{"formula": "H3PO4-mediated splitting of the Hf–O bond in the Hf(OH)3-OSi(OH)3 cluster model of hafnium silicate in aqueous media", "case": "explicit solvation by 3 further H2O, 1 mol dm⁻³ etchant, mechanism in which the metal first coordinates the new ligand", "xc": "LC-ωPBE-D3(BJ)/SMD//B3LYP-D4", "remark": "this method missed its lab check; includes the metal's uptake of water; the metal may hold too few waters; forms with a further bridge, which can be much lower, were left out", "Gibbs energy of the reactant complex relative to the separated reactants (25 °C) [kJ/mol]": -67.1, "Gibbs energy of the first transition state relative to the separated reactants (Hf-O forms, 25 °C) [kJ/mol]": -26.1, "Gibbs energy of the first intermediate relative to the separated reactants (with the bond whole and a new group other than water on the metal, 25 °C) [kJ/mol]": -88.3, "Gibbs energy of the second intermediate relative to the separated reactants (with the bond whole and a new group other than water on the metal, 25 °C) [kJ/mol]": -62.8, "Gibbs energy of the third transition state relative to the separated reactants (Hf-O breaks, 25 °C) [kJ/mol]": -32.9, "Gibbs energy of the product complex relative to the separated reactants (25 °C) [kJ/mol]": -57.7}
{"formula": "aqueous cleavage of the Si-N bond of Si(OH)3-NH2 (a cluster model of silicon nitride) by water (helped by acetic acid)", "case": "3 added explicit waters, c(etchant) = 1 mol/L, along the associative path", "xc": "ωB97M-V/SMD//B3LYP-D4", "remark": "this method missed its lab check", "Gibbs energy of the reactant complex relative to the separated reactants (25 °C) [kJ/mol]": 5.3, "Gibbs energy of the first transition state relative to the separated reactants (Si-O forms and H transfer, 25 °C) [kJ/mol]": 17.6, "Gibbs energy of the intermediate relative to the separated reactants (adduct, 25 °C) [kJ/mol]": -12.0, "Gibbs energy of the second transition state relative to the separated reactants (Si-N breaks, 25 °C) [kJ/mol]": 0.1, "Gibbs energy of the product complex relative to the separated reactants (25 °C) [kJ/mol]": -54.5}
{"formula": "the aqueous cleavage of the Al-O bond of Al(OH)2(H2O)-OSi(OH)3 (a cluster model of a silicate of Al) by HF2⁻ with NH4⁺", "case": "3 further explicit waters, etchant at 1 mol/L, its parts already together, a path on which the metal first binds the new group", "xc": "PBE0-D3(BJ)/SMD//B3LYP-D4", "remark": "this method missed its lab check; includes the metal's uptake of water; the metal may hold too few waters; forms with a further bridge, which can be much lower, were left out", "Gibbs energy of the reactant complex relative to the separated reactants (25 °C) [kJ/mol]": -30.0, "Gibbs energy of the first transition state relative to the separated reactants (Al-F forms and H transfer, 25 °C) [kJ/mol]": -1.2, "Gibbs energy of the first intermediate relative to the separated reactants (with the bond whole and a new group other than water on the metal, 25 °C) [kJ/mol]": -56.8, "Gibbs energy of the second transition state relative to the separated reactants (Al-F forms, 25 °C) [kJ/mol]": -28.7, "Gibbs energy of the second intermediate relative to the separated reactants (with the bond whole and a new group other than water on the metal, 25 °C) [kJ/mol]": -91.6, "Gibbs energy of the third transition state relative to the separated reactants (H transfer, 25 °C) [kJ/mol]": -31.5}
{"formula": "F⁻-mediated hydrolysis of the Si–O linkage in the SiO2 model compound SiF3-OSiH3 under aqueous conditions", "case": "3 added explicit waters, c(etchant) = 1 mol/L, along the associative path", "xc": "ωB97M-V/SMD//B3LYP-D4", "remark": "this method missed its lab check", "Gibbs energy of the reactant complex relative to the separated reactants (25 °C) [kJ/mol]": 29.4, "Gibbs energy of the first intermediate relative to the separated reactants (adduct, 25 °C) [kJ/mol]": -35.5, "Gibbs energy of the second transition state relative to the separated reactants (Si-O forms, 25 °C) [kJ/mol]": -21.0, "Gibbs energy of the second intermediate relative to the separated reactants (adduct, 25 °C) [kJ/mol]": -37.5, "Gibbs energy of the third intermediate relative to the separated reactants (adduct, 25 °C) [kJ/mol]": 0.0, "Gibbs energy of the fourth transition state relative to the separated reactants (Si-F breaks and H transfer, 25 °C) [kJ/mol]": 17.6}
{"formula": "aqueous cleavage of the In-O bond of In(OH)2(H2O)-OSn(OH)3 (a cluster model of an oxide of In, Ga, Zn or Sn, such as IGZO or ITO) by H3PO4", "case": "explicit solvation by 3 further H2O, 1 mol dm⁻³ etchant, mechanism in which the metal first coordinates the new ligand", "xc": "LC-ωPBE-D3(BJ)/SMD//B3LYP-D4", "remark": "this method missed its lab check; includes the metal's uptake of water; the metal may hold too few waters; forms with a further bridge, which can be much lower, were left out", "Gibbs energy of the reactant complex relative to the separated reactants (25 °C) [kJ/mol]": -79.5, "Gibbs energy of the intermediate relative to the separated reactants (with the bond whole and a new group other than water on the metal, 25 °C) [kJ/mol]": -128.5, "Gibbs energy of the second transition state relative to the separated reactants (In-O breaks, 25 °C) [kJ/mol]": -84.6, "Gibbs energy of the product complex relative to the separated reactants (25 °C) [kJ/mol]": -89.8}
{"formula": "Si–Si bond hydrolysis by liquid water at the (100)-like SiH2-Si edge site of the H-terminated Si10 cage cluster", "case": "in neat water with 3 additional explicit waters, direct route without adduct formation", "xc": "ωB97M-V/SMD//B3LYP-D4", "remark": "this method missed its lab check", "Gibbs energy of the reactant complex relative to the separated reactants (25 °C) [kJ/mol]": 20.8, "Gibbs energy of the intermediate relative to the separated reactants (with the bond broken and a new group on the center, 25 °C) [kJ/mol]": 102.1, "Gibbs energy of the second transition state relative to the separated reactants (2 H transfers, 25 °C) [kJ/mol]": 105.5, "Gibbs energy of the product complex relative to the separated reactants (25 °C) [kJ/mol]": -26.7}
{"formula": "aqueous cleavage of the Si-O bond of Si((CH2)3NH2)(OH)2-OSiH3 (a cluster model of a low-k film or a silane's monolayer) by HF2⁻", "case": "3 added explicit waters, c(etchant) = 1 mol/L, along the associative path", "xc": "ωB97M-V/C-PCM//B3LYP-D4", "remark": "this method missed its lab check", "Gibbs energy of the reactant complex relative to the separated reactants (25 °C) [kJ/mol]": 2.5, "Gibbs energy of the first transition state relative to the separated reactants (Si-F forms, 25 °C) [kJ/mol]": 34.3, "Gibbs energy of the intermediate relative to the separated reactants (adduct, 25 °C) [kJ/mol]": 21.9, "Gibbs energy of the second transition state relative to the separated reactants (Si-O breaks, 25 °C) [kJ/mol]": 47.7, "Gibbs energy of the product complex relative to the separated reactants (25 °C) [kJ/mol]": 14.3}
{"formula": "Ge–Ge bond oxidation in Ge(OH)3-GeH3 (a germanium cluster model) by H2O2 in aqueous solution", "case": "3 more waters included explicitly, 1 mol dm⁻³ etchant, oxidation proceeds stepwise", "xc": "ωB97M-V/SMD//B3LYP-D4", "remark": "this method missed its lab check", "Gibbs energy of the reactant complex relative to the separated reactants (25 °C) [kJ/mol]": 21.5, "Gibbs energy of the intermediate relative to the separated reactants (adduct, 25 °C) [kJ/mol]": 84.7, "Gibbs energy of the second transition state relative to the separated reactants (Ge-O forms, Ge-Ge breaks and O-O breaks, 25 °C) [kJ/mol]": 125.1, "Gibbs energy of the product complex relative to the separated reactants (25 °C) [kJ/mol]": -347.2}
{"formula": "the aqueous cleavage of the Si-N bond of Si(NH2)2F-NHSiH3 (a cluster model of silicon nitride) by F⁻", "case": "6 further explicit waters, etchant at 1 mol/L, associative path", "xc": "PBE0-D3(BJ)/SMD//B3LYP-D4", "remark": "this method missed its lab check", "Gibbs energy of the reactant complex relative to the separated reactants (25 °C) [kJ/mol]": 6.9, "Gibbs energy of the first transition state relative to the separated reactants (Si-O forms, 25 °C) [kJ/mol]": 42.1, "Gibbs energy of the first intermediate relative to the separated reactants (adduct, 25 °C) [kJ/mol]": 32.1, "Gibbs energy of the second transition state relative to the separated reactants (2 H transfers, 25 °C) [kJ/mol]": 45.0, "Gibbs energy of the second intermediate relative to the separated reactants (adduct, 25 °C) [kJ/mol]": 36.8, "Gibbs energy of the third transition state relative to the separated reactants (H transfer, 25 °C) [kJ/mol]": 39.7}
{"formula": "cleavage of the Si–O bond in Si(OSiH3)(CH3)2-OSiH3, a molecular model of low-k organosilicate glass, by aqueous HF", "case": "3 added explicit waters, c(etchant) = 1 mol/L, along the associative path", "xc": "ωB97M-V/SMD//B3LYP-D4", "remark": "this method missed its lab check", "Gibbs energy of the reactant complex relative to the separated reactants (25 °C) [kJ/mol]": 30.1, "Gibbs energy of the first transition state relative to the separated reactants (Si-F forms and 2 H transfers, 25 °C) [kJ/mol]": 87.8, "Gibbs energy of the intermediate relative to the separated reactants (adduct, 25 °C) [kJ/mol]": 80.5, "Gibbs energy of the second transition state relative to the separated reactants (Si-O breaks and 2 H transfers, 25 °C) [kJ/mol]": 89.6, "Gibbs energy of the product complex relative to the separated reactants (25 °C) [kJ/mol]": 22.1}
{"formula": "H3O⁺-assisted hydrolysis of Si(OSiH3)2F–OSiH3 (a cluster mimicking SiO2) at the Si–O bond in water", "case": "3 added explicit waters, c(etchant) = 1 mol/L, along the associative path", "xc": "ωB97M-V/SMD//B3LYP-D4", "remark": "this method missed its lab check; probably too high, as the hydronium must stay beside the bond", "Gibbs energy of the reactant complex relative to the separated reactants (25 °C) [kJ/mol]": 39.0, "Gibbs energy of the first transition state relative to the separated reactants (Si-O forms, 25 °C) [kJ/mol]": 75.4, "Gibbs energy of the intermediate relative to the separated reactants (adduct, 25 °C) [kJ/mol]": 73.7, "Gibbs energy of the second transition state relative to the separated reactants (Si-O breaks and 2 H transfers, 25 °C) [kJ/mol]": 102.7, "Gibbs energy of the product complex relative to the separated reactants (25 °C) [kJ/mol]": 56.2}
{"formula": "wet-chemical Ge-H bond oxidation by aqueous H2O2 in a Ge(SiH3)3-H cluster representing SiGe", "case": "concerted oxidation with 3 additional explicit waters, etchant concentration 1 mol L⁻¹", "xc": "r2SCAN-D4/SMD//B3LYP-D4", "remark": "this method missed its lab check", "Gibbs energy of the reactant complex relative to the separated reactants (25 °C) [kJ/mol]": 29.6, "Gibbs energy of the transition state relative to the separated reactants (Ge-O forms, H-O forms, Ge-H breaks, O-O breaks and 4 H transfers, 25 °C) [kJ/mol]": 86.3, "Gibbs energy of the product complex relative to the separated reactants (25 °C) [kJ/mol]": -327.6}
{"formula": "attack of the F⁻ ion on Si(SiH3)3–Cl (a cluster mimicking halogen-etched silicon) with Si–Cl bond cleavage under aqueous conditions", "case": "4 added explicit waters, c(etchant) = 1 mol/L, along the associative path", "xc": "ωB97M-V/SMD//B3LYP-D4", "remark": "this method missed its lab check", "Gibbs energy of the reactant complex relative to the separated reactants (25 °C) [kJ/mol]": 24.5, "Gibbs energy of the intermediate relative to the separated reactants (adduct, 25 °C) [kJ/mol]": -28.0, "Gibbs energy of the product complex relative to the separated reactants (25 °C) [kJ/mol]": -37.0}
{"formula": "breaking of the Si–N bond by an aqueous OH⁻ ion in a Si(OSiH3)3-NHSiH3 cluster representing silicon oxynitride", "case": "3 added explicit waters, c(etchant) = 1 mol/L, along the associative path", "xc": "LC-ωPBE-D3(BJ)/SMD//B3LYP-D4", "remark": "this method missed its lab check", "Gibbs energy of the reactant complex relative to the separated reactants (25 °C) [kJ/mol]": 36.6, "Gibbs energy of the first transition state relative to the separated reactants (Si-O forms, 25 °C) [kJ/mol]": 48.9, "Gibbs energy of the first intermediate relative to the separated reactants (adduct, 25 °C) [kJ/mol]": 4.0, "Gibbs energy of the second transition state relative to the separated reactants (H transfer, 25 °C) [kJ/mol]": 41.4, "Gibbs energy of the second intermediate relative to the separated reactants (adduct, 25 °C) [kJ/mol]": 30.2, "Gibbs energy of the product complex relative to the separated reactants (25 °C) [kJ/mol]": -31.8}
{"formula": "aqueous cleavage of the Sn-O bond of Sn(OH)3-OGa(OH)2(H2O) (a cluster model of an oxide of In, Ga, Zn or Sn, such as IGZO or ITO) by HCl", "case": "with 3 extra waters treated explicitly, 1 mol L⁻¹ preassembled etchant, metal first coordinates the incoming group", "xc": "PBE0-D3(BJ)/SMD//B3LYP-D4", "remark": "this method missed its lab check; includes the metal's uptake of water; the metal may hold too few waters; forms with a further bridge, which can be much lower, were left out", "Gibbs energy of the reactant complex relative to the separated reactants (25 °C) [kJ/mol]": -77.9, "Gibbs energy of the first transition state relative to the separated reactants (Sn-Cl forms, 25 °C) [kJ/mol]": -40.3, "Gibbs energy of the first intermediate relative to the separated reactants (with the bond whole and a new group other than water on the metal, 25 °C) [kJ/mol]": -68.8, "Gibbs energy of the second transition state relative to the separated reactants (2 H transfers, 25 °C) [kJ/mol]": -65.0, "Gibbs energy of the second intermediate relative to the separated reactants (with the bond whole and a new group other than water on the metal, 25 °C) [kJ/mol]": -97.6, "Gibbs energy of the third transition state relative to the separated reactants (Sn-O breaks, 25 °C) [kJ/mol]": -54.1}
{"formula": "wet-etch reaction in which aqueous HF2⁻ breaks the Ge-Ge bond of germanium modeled as a GeH(GeH3)2-GeH3 cluster", "case": "direct reaction in 1 M etchant without forming an adduct, 3 extra explicit solvent waters", "xc": "PBE0-D3(BJ)/SMD//B3LYP-D4", "remark": "this method missed its lab check", "Gibbs energy of the reactant complex relative to the separated reactants (25 °C) [kJ/mol]": 26.9, "Gibbs energy of the transition state relative to the separated reactants (Ge-F forms, Ge-Ge breaks and H transfer, 25 °C) [kJ/mol]": 166.7, "Gibbs energy of the product complex relative to the separated reactants (25 °C) [kJ/mol]": 65.7}
{"formula": "breaking of the silicon-silicon bond in Si(SiH3)2(OH)-SiH3 (a molecular model of silicon) by HF under aqueous conditions", "case": "1 further explicit water, etchant at 1 mol/L, associative path", "xc": "r2SCAN-D4/SMD//B3LYP-D4", "remark": "this method missed its lab check", "Gibbs energy of the reactant complex relative to the separated reactants (25 °C) [kJ/mol]": 16.6, "Gibbs energy of the first transition state relative to the separated reactants (Si-F forms and H transfer, 25 °C) [kJ/mol]": 93.9, "Gibbs energy of the first intermediate relative to the separated reactants (adduct, 25 °C) [kJ/mol]": 60.2, "Gibbs energy of the second intermediate relative to the separated reactants (with the bond broken and a new group on the center, 25 °C) [kJ/mol]": 129.3, "Gibbs energy of the third transition state relative to the separated reactants (H transfer, 25 °C) [kJ/mol]": 125.4, "Gibbs energy of the product complex relative to the separated reactants (25 °C) [kJ/mol]": -80.6}
{"formula": "the aqueous cleavage of the Si-O bond of SiH(OH)2-OSiH3 (a cluster model of hydrogen silsesquioxane) by HF2⁻", "case": "3 further explicit waters, etchant at 1 mol/L, associative path", "xc": "ωB97M-V/C-PCM//B3LYP-D4", "remark": "this method missed its lab check", "Gibbs energy of the reactant complex relative to the separated reactants (25 °C) [kJ/mol]": 11.4, "Gibbs energy of the first transition state relative to the separated reactants (Si-F forms, 25 °C) [kJ/mol]": 40.4, "Gibbs energy of the intermediate relative to the separated reactants (adduct, 25 °C) [kJ/mol]": 27.8, "Gibbs energy of the second transition state relative to the separated reactants (Si-O breaks and H transfer, 25 °C) [kJ/mol]": 32.9, "Gibbs energy of the product complex relative to the separated reactants (25 °C) [kJ/mol]": 8.2}
{"formula": "the aqueous cleavage of the In-O bond of In(OH)2(H2O)-OGa(OH)2(H2O) (a cluster model of an oxide of In, Ga, Zn or Sn, such as IGZO or ITO) by HF", "case": "3 further explicit waters, etchant at 1 mol/L, a path on which the metal first binds the new group", "xc": "r2SCAN-D4/SMD//B3LYP-D4", "remark": "this method missed its lab check; includes the metal's uptake of water; the metal may hold too few waters; forms with a further bridge, which can be much lower, were left out", "Gibbs energy of the reactant complex relative to the separated reactants (25 °C) [kJ/mol]": -74.9, "Gibbs energy of the first transition state relative to the separated reactants (In-F forms and In-O breaks, 25 °C) [kJ/mol]": -38.4, "Gibbs energy of the intermediate relative to the separated reactants (with the bond whole and a new group other than water on the metal, 25 °C) [kJ/mol]": -81.5, "Gibbs energy of the second transition state relative to the separated reactants (In-O breaks, 25 °C) [kJ/mol]": -43.2, "Gibbs energy of the product complex relative to the separated reactants (25 °C) [kJ/mol]": -62.4}
{"formula": "the aqueous cleavage of the Si-N bond of Si(NH2)3-NH2 (a cluster model of silicon nitride) by NH2OH (by its O)", "case": "3 further explicit waters, etchant at 1 mol/L, associative path", "xc": "ωB97M-V/C-PCM//B3LYP-D4", "remark": "this method missed its lab check", "Gibbs energy of the reactant complex relative to the separated reactants (25 °C) [kJ/mol]": 28.0, "Gibbs energy of the first transition state relative to the separated reactants (Si-O forms, 25 °C) [kJ/mol]": 76.5, "Gibbs energy of the intermediate relative to the separated reactants (adduct, 25 °C) [kJ/mol]": 17.4, "Gibbs energy of the second transition state relative to the separated reactants (Si-N breaks, 25 °C) [kJ/mol]": 12.7, "Gibbs energy of the product complex relative to the separated reactants (25 °C) [kJ/mol]": -32.7}
{"formula": "aqueous Si-F bond hydrolysis in the halogen-etched Si model cluster SiH(SiH3)2-F", "case": "in neat water with 3 additional explicit waters, associative route", "xc": "r2SCAN-D4/SMD//B3LYP-D4", "remark": "this method missed its lab check", "Gibbs energy of the reactant complex relative to the separated reactants (25 °C) [kJ/mol]": 18.7, "Gibbs energy of the intermediate relative to the separated reactants (adduct, 25 °C) [kJ/mol]": 57.3, "Gibbs energy of the product complex relative to the separated reactants (25 °C) [kJ/mol]": 20.7}
{"formula": "Ge-H cleavage reaction between the HF2⁻ anion and SiGe in aqueous media (cluster model: Ge(GeH3)2(SiH3)-H)", "case": "direct reaction in 1 M etchant without forming an adduct, 3 extra explicit solvent waters", "xc": "ωB97M-V/SMD//B3LYP-D4", "remark": "this method missed its lab check", "Gibbs energy of the reactant complex relative to the separated reactants (25 °C) [kJ/mol]": 26.1, "Gibbs energy of the transition state relative to the separated reactants (Ge-F forms, Ge-H breaks and H transfer, 25 °C) [kJ/mol]": 134.3, "Gibbs energy of the product complex relative to the separated reactants (25 °C) [kJ/mol]": 24.8}
{"formula": "Si–H bond-breaking step for Si(OSiH3)3-H + HCl in aqueous solution (Si native oxide cluster model)", "case": "3 additional explicit water molecules, 1 M preassociated etchant, direct pathway without adduct formation", "xc": "ωB97M-V/SMD//B3LYP-D4", "remark": "this method missed its lab check", "Gibbs energy of the reactant complex relative to the separated reactants (25 °C) [kJ/mol]": 28.1, "Gibbs energy of the transition state relative to the separated reactants (Si-Cl forms, Si-H breaks and 2 H transfers, 25 °C) [kJ/mol]": 132.7, "Gibbs energy of the product complex relative to the separated reactants (25 °C) [kJ/mol]": -19.9}
{"formula": "H3O⁺-promoted P–O hydrolysis of the PSG cluster model PO(OH)2-OPO(OH)2 in water", "case": "3 added explicit waters, c(etchant) = 1 mol/L, along the associative path", "xc": "ωB97M-V/SMD//B3LYP-D4", "remark": "this method missed its lab check; probably too high, as the hydronium must stay beside the bond", "Gibbs energy of the reactant complex relative to the separated reactants (25 °C) [kJ/mol]": -6.6, "Gibbs energy of the intermediate relative to the separated reactants (adduct, 25 °C) [kJ/mol]": 73.2, "Gibbs energy of the second transition state relative to the separated reactants (P-O breaks and 3 H transfers, 25 °C) [kJ/mol]": 75.7, "Gibbs energy of the product complex relative to the separated reactants (25 °C) [kJ/mol]": -20.5}
{"formula": "HF2⁻-mediated Si–N bond scission in the SiBN model cluster Si(OH)3-NHBH2 in water", "case": "3 added explicit waters, c(etchant) = 1 mol/L, along the associative path", "xc": "LC-ωPBE-D3(BJ)/SMD//B3LYP-D4", "remark": "this method missed its lab check", "Gibbs energy of the reactant complex relative to the separated reactants (25 °C) [kJ/mol]": 12.6, "Gibbs energy of the first transition state relative to the separated reactants (Si-F forms, 25 °C) [kJ/mol]": 66.1, "Gibbs energy of the first intermediate relative to the separated reactants (adduct, 25 °C) [kJ/mol]": 35.8, "Gibbs energy of the second intermediate relative to the separated reactants (adduct, 25 °C) [kJ/mol]": 69.1, "Gibbs energy of the third transition state relative to the separated reactants (Si-N breaks, 25 °C) [kJ/mol]": 74.4, "Gibbs energy of the product complex relative to the separated reactants (25 °C) [kJ/mol]": -36.1}
{"formula": "breaking of the Si–O bond by an aqueous OH⁻ ion in a Si(NH2)(OH)2-OSiH3 cluster representing silicon oxynitride", "case": "3 added explicit waters, c(etchant) = 1 mol/L, along the associative path", "xc": "DLPNO-CCSD(T)/CBS//B3LYP-D4 plus ωB97M-V/SMD solvation", "remark": "this method missed its lab check", "Gibbs energy of the reactant complex relative to the separated reactants (25 °C) [kJ/mol]": -5.9, "Gibbs energy of the first transition state relative to the separated reactants (Si-O forms and H transfer, 25 °C) [kJ/mol]": 41.2, "Gibbs energy of the intermediate relative to the separated reactants (adduct, 25 °C) [kJ/mol]": 8.8, "Gibbs energy of the second transition state relative to the separated reactants (Si-O breaks, 25 °C) [kJ/mol]": 26.5, "Gibbs energy of the product complex relative to the separated reactants (25 °C) [kJ/mol]": -9.1}
{"formula": "Si–O bond cleavage in Si(OH)3-OAl(OH)2(H2O) (aluminum silicate cluster model) by H3PO4 in aqueous solution", "case": "3 added explicit waters, c(etchant) = 1 mol/L, along the associative path", "xc": "ωB97M-V/C-PCM//B3LYP-D4", "remark": "this method missed its lab check; includes the metal's uptake of water; the metal may hold too few waters; forms with a further bridge, which can be much lower, were left out", "Gibbs energy of the reactant complex relative to the separated reactants (25 °C) [kJ/mol]": -5.7, "Gibbs energy of the first transition state relative to the separated reactants (Si-O forms and 2 H transfers, 25 °C) [kJ/mol]": 49.7, "Gibbs energy of the first intermediate relative to the separated reactants (adduct, 25 °C) [kJ/mol]": 22.3, "Gibbs energy of the second transition state relative to the separated reactants (H transfer, 25 °C) [kJ/mol]": 42.9, "Gibbs energy of the second intermediate relative to the separated reactants (adduct, 25 °C) [kJ/mol]": 26.5, "Gibbs energy of the third transition state relative to the separated reactants (Si-O breaks and 2 H transfers, 25 °C) [kJ/mol]": 47.2}
{"formula": "aqueous cleavage of the Si-O bond of Si(OH)F2-OSiH3 (a cluster model of SiO2) by water (helped by acetic acid)", "case": "3 added explicit waters, c(etchant) = 1 mol/L, along the associative path", "xc": "PBE0-D3(BJ)/SMD//B3LYP-D4", "remark": "this method missed its lab check", "Gibbs energy of the reactant complex relative to the separated reactants (25 °C) [kJ/mol]": 11.2, "Gibbs energy of the first transition state relative to the separated reactants (Si-O forms, 25 °C) [kJ/mol]": 36.5, "Gibbs energy of the first intermediate relative to the separated reactants (adduct, 25 °C) [kJ/mol]": 17.7, "Gibbs energy of the second transition state relative to the separated reactants (2 H transfers, 25 °C) [kJ/mol]": 28.1, "Gibbs energy of the second intermediate relative to the separated reactants (adduct, 25 °C) [kJ/mol]": 27.4, "Gibbs energy of the third transition state relative to the separated reactants (H transfer, 25 °C) [kJ/mol]": 39.4}
{"formula": "the aqueous cleavage of the Si-N bond of Si(NHSiH3)(NH2)2-NHSiH3 (a cluster model of silicon nitride) by HF2⁻", "case": "3 further explicit waters, etchant at 1 mol/L, associative path", "xc": "PBE0-D3(BJ)/SMD//B3LYP-D4", "remark": "this method missed its lab check", "Gibbs energy of the reactant complex relative to the separated reactants (25 °C) [kJ/mol]": 16.6, "Gibbs energy of the first transition state relative to the separated reactants (Si-F forms, 25 °C) [kJ/mol]": 35.8, "Gibbs energy of the first intermediate relative to the separated reactants (adduct, 25 °C) [kJ/mol]": -19.7, "Gibbs energy of the second transition state relative to the separated reactants (2 H transfers, 25 °C) [kJ/mol]": 37.2, "Gibbs energy of the second intermediate relative to the separated reactants (adduct, 25 °C) [kJ/mol]": 36.6, "Gibbs energy of the third intermediate relative to the separated reactants (adduct, 25 °C) [kJ/mol]": 42.5}
{"formula": "the aqueous cleavage of the Si-Ge bond of SiH(GeH3)2-GeH3 (a cluster model of SiGe) by water", "case": "3 further explicit waters, in pure water, associative path", "xc": "r2SCAN-D4/SMD//B3LYP-D4", "remark": "this method missed its lab check", "Gibbs energy of the reactant complex relative to the separated reactants (25 °C) [kJ/mol]": 20.9, "Gibbs energy of the first intermediate relative to the separated reactants (adduct, 25 °C) [kJ/mol]": 105.5, "Gibbs energy of the second intermediate relative to the separated reactants (with the bond broken and a new group on the center, 25 °C) [kJ/mol]": 97.3, "Gibbs energy of the third transition state relative to the separated reactants (2 H transfers, 25 °C) [kJ/mol]": 92.0, "Gibbs energy of the product complex relative to the separated reactants (25 °C) [kJ/mol]": -19.4}
{"formula": "the aqueous cleavage of the Ge-O bond of GeCl3-OGeH3 (a cluster model of GeO2) by HCl", "case": "3 further explicit waters, etchant at 1 mol/L, its parts already together, associative path", "xc": "PBE0-D3(BJ)/SMD//B3LYP-D4", "remark": "this method missed its lab check", "Gibbs energy of the reactant complex relative to the separated reactants (25 °C) [kJ/mol]": 26.2, "Gibbs energy of the first transition state relative to the separated reactants (Ge-Cl forms, 25 °C) [kJ/mol]": 45.2, "Gibbs energy of the first intermediate relative to the separated reactants (adduct, 25 °C) [kJ/mol]": 36.7, "Gibbs energy of the second transition state relative to the separated reactants (H transfer, 25 °C) [kJ/mol]": 43.1, "Gibbs energy of the second intermediate relative to the separated reactants (adduct, 25 °C) [kJ/mol]": 45.4, "Gibbs energy of the third transition state relative to the separated reactants (Ge-O breaks, 25 °C) [kJ/mol]": 59.1}
{"formula": "aqueous cleavage of the Si-F bond of Si(OSiH3)2(OH)-F (a cluster model of fluorinated SiO2) by acid hydrolysis with H3O⁺", "case": "3 added explicit waters, c(etchant) = 1 mol/L, along the associative path", "xc": "PBE0-D3(BJ)/SMD//B3LYP-D4", "remark": "this method missed its lab check; probably too high, as the hydronium must stay beside the bond", "Gibbs energy of the reactant complex relative to the separated reactants (25 °C) [kJ/mol]": 32.4, "Gibbs energy of the first transition state relative to the separated reactants (Si-O forms, 25 °C) [kJ/mol]": 68.2, "Gibbs energy of the intermediate relative to the separated reactants (adduct, 25 °C) [kJ/mol]": 64.4, "Gibbs energy of the second transition state relative to the separated reactants (Si-F breaks and H transfer, 25 °C) [kJ/mol]": 94.7, "Gibbs energy of the product complex relative to the separated reactants (25 °C) [kJ/mol]": 56.8}